First-principles data

| compound | symmetry | case | theory | remark | substitution energy [eV] |
|---|---|---|---|---|---|
| Sr4Ag | R-3m | Au substituting for Ag, 1 in 7 | PBEsol | - | -1.2 |
| ordered Cd0.75Hg0.25S0.5Se0.5 | R3m | substitutional gallium on the mercury site, 1/4 substitution | r2SCAN | doubtful | -0.5 |
| fcc Ag | - | substitutional germanium, 1/27 substitution | MACE-MPA-0 (machine-learned potential) | - | 0.3 |
| CN | Pnnm | substitutional gallium on the carbon site, 1/32 substitution | MACE-MPA-0 (machine-learned potential) | - | 1.4 |
| ZrAgZn2 | Fm-3m | Al substituting for Zn, 1 in 16 | PET-OMAD-S (machine-learned potential) | - | 0.1 |
| cobalt germanide (Co5Ge3) | P63/mcm | substitutional zinc on the germanium site, 1/12 substitution | PET-OMat-S (machine-learned potential) | - | 0.6 |
| D03 Fe3Si | - | substitutional lead on the iron site (next to 4 Fe and 4 Si), 1/24 substitution | LDA | doubtful: it includes the strain energy of another functional's geometry | 5.7 |
| BaMg9Al3 | C2/m | Cu substituting for Mg (10-fold site), 1 in 36 | PET-OMat-S (machine-learned potential) | - | -0.2 |
| InGaPSb | Cm | Al substituting for In (next to 1 P and 3 Sb), 1 in 9 | SCAN+rVV10 | doubtful: it includes the strain energy of another functional's geometry | -0.5 |
| aluminum boride (AlB2) | P-3m1 | substitutional rhenium on the aluminum site, 1/18 substitution | r2SCAN+SOC | - | 0.1 |
| CrSeI | P21/m | substitutional antimony on the selenium site, 1/8 substitution | LAK | doubtful: it includes the strain energy of another functional's geometry | 2.3 |
| Ti7Al | Fm-3m | Ga substituting for Al, 1 in 4 | rev-vdW-DF2 | doubtful: it includes the strain energy of another functional's geometry | -0.2 |
| scheelite-type SrCrO4 | - | substitutional vanadium on the chromium site, 1/4 substitution | PBEsol | - | 0.2 |
| ordered Cs0.4Li0.6At | C2/m | substitutional manganese on the lithium site (6-fold site), 1/9 substitution | HSE06 | - | 2.5 |
| Pb3O4 | P42/mbc | Nb substituting for Pb (6-fold site), 1 in 12 | LDA | doubtful: it includes the strain energy of another functional's geometry | -5.3 |
| Ir-Pt compound Ir2Pt | P-3m1 | substitutional silver on the platinum site, 1/9 substitution | vdW-DF2 | doubtful: it includes the strain energy of another functional's geometry | 0.5 |
| Y4RuIr | C2/c | Ta substituting for Y (12-fold site), 1 in 16 | PET-OMat-S (machine-learned potential) | - | 1.2 |
| B1 CdS | - | substitutional arsenic on the cadmium site, 1/27 substitution | PBEsol | doubtful | 0.9 |
| CdI2-type TiTe2 | - | substitutional aluminum on the titanium site, 1/9 substitution | HSE06+D3(BJ) | doubtful: it includes the strain energy of another functional's geometry | 1.7 |
| yttrium boride (YB6) | Pm-3m | substitutional tungsten on the yttrium site, 1/4 substitution | PBEsol | - | 5.7 |
| In3SeF7 | - | substitutional oxygen on the fluorine site (site 1 of 3) in a sheet, 1/21 substitution | r2SCAN | - | 3.3 |
| Ni-Au-Cu-Sn compound Ni2AuCuSn4 | P-3m1 | substitutional bismuth on the tin site (next to 3 Cu and 3 Ni), 1/16 substitution | r2SCAN+SOC | doubtful: it includes the strain energy of another functional's geometry | 0.5 |
| Ir-In compound IrIn3 | P42/mnm | substitutional silver on the indium site (8-fold site), 1/24 substitution | r2SCAN+SOC | doubtful: it includes the strain energy of another functional's geometry | 0.0 |
| Au-Ag compound AuAg2 | P-62m | substitutional lithium on the gold site (site 1 of 2), 1/9 substitution | PET-MAD-S 1.6 (machine-learned potential) | - | -0.5 |